First-principles data

ullmannite-type PdSbSe, at the r2SCAN equilibrium geometry by DFT (PBEsol) -> v_F (Fermi-surface average) 4.49 ×10⁵ m/s
TiCu4 [Pnma, #62], r²SCAN meta-GGA geometry, axes labelled c, a, b from longest to shortest by r2SCAN meta-GGA -> v_F (Fermi-surface average) 3.61 ×10⁵ m/s
Ta2V3Si [P63/mmc, #194], at the r2SCAN equilibrium geometry by HSE06 hybrid DFT -> v_F (Fermi-surface average) 3.41 ×10⁵ m/s
FeAl6 [Cmcm, #63], r²SCAN meta-GGA geometry, axes labelled c, a, b from longest to shortest by r2SCAN meta-GGA -> v_F (Fermi-surface average) 4.90 ×10⁵ m/s
Pt5TlP [P4/mmm, #123], at the r2SCAN equilibrium geometry by LAK -> v_F (Fermi-surface average) 6.90 ×10⁵ m/s
HgTl [Pm-3m, #221], at the r2SCAN equilibrium geometry by r2SCAN + spin-orbit coupling -> v_F (Fermi-surface average) 11.7 ×10⁵ m/s
BaPdSi [P213, #198], at the r2SCAN equilibrium geometry by r2SCAN + spin-orbit coupling -> v_F (Fermi-surface average) 4.70 ×10⁵ m/s
D019 WIr3, at the r2SCAN equilibrium geometry by r2SCAN + spin-orbit coupling -> v_F (Fermi-surface average) 4.87 ×10⁵ m/s
Hf3Cu4Ge2 [P-62m, #189], at the r2SCAN equilibrium geometry by LAK -> v_F (Fermi-surface average) 3.60 ×10⁵ m/s
YRhIn [P-62m, #189], at the r2SCAN equilibrium geometry by LAK -> v_F (Fermi-surface average) 4.34 ×10⁵ m/s
IrO2 [P42/mnm, #136], at the r2SCAN equilibrium geometry by r2SCAN + spin-orbit coupling -> v_F (Fermi-surface average) 3.15 ×10⁵ m/s
LuPdSn [P-62m, #189], at the r2SCAN equilibrium geometry by r2SCAN meta-GGA -> v_F (Fermi-surface average) 5.61 ×10⁵ m/s